interstitial N in the subsurface of Co/Si-terminated CoSi(100), most stable subsurface site within 2.15 Å of the surface, 1.3 N per nm² | rev-vdW-DF2 | largest shift in a host atom's position 0.55 angstrom | deformation energy E_def of the host lattice 1.21 eV